r2SCAN predicts that EuTiCr₃As₅ (P3m1, no. 156) (remark: the magnetic order is undecided) has a largest atomic moment of 6.74 μB, a magnetisation of 0.28 T, a size of the spin polarisation at Fermi level of 46 % and a lead of parallel spins over the best other order of -56 meV per magnetic atom. r2SCAN predicts that Ba₂RuO₆ (Imm2, no. 44) has a volume of 14.6 Å³ per atom.